DFT results

With r²SCAN, we obtain for sigma-9 (114)[1-10] symmetric tilt grain boundary in bcc Mo containing Ru (most stable site, one solute atom per 0.84 nm²) a shortest Ru–Mo interatomic distance involving the solute of 2.50 angstrom, a q_Bader of the Ru solute of -1.05 e and a site volume of the Ru solute from Voronoi tessellation of 14.7 Å³.